Computed values

Formula & Symmetry & Method & Calculated smallest direct gap [eV] \\
\hline
tetragonal PuOCl$_{4}$ & I4/m & r2SCAN+rVV10 & 0.67 \\
KLiCe2Se4 & Cmcm & HSE06 & 2.53 \\
orthorhombic PuFeH$_{5}$ & Immm & HSE06 & 1.63 \\
rhombohedral Sc$_{6}$OsO$_{12}$ & R$\bar{3}$ & HSE06 & 1.44 \\